formula  system  theory  remark  segregation energy E_seg with respect to the same type of site at a depth of 5.4 Å (negative if this site is favoured) [eV]
S substituting for one Si atom at a depth of 0.4 Å in Sc-terminated ScSi(010)  axes c < a < b, S relaxes off the site  RPBE on rescaled rev-vdW-DF2 geometries  the same calculation in rev-vdW-DF2 missed its lab check on pure metals; reference state: run without spin, though it may be magnetic  -1.42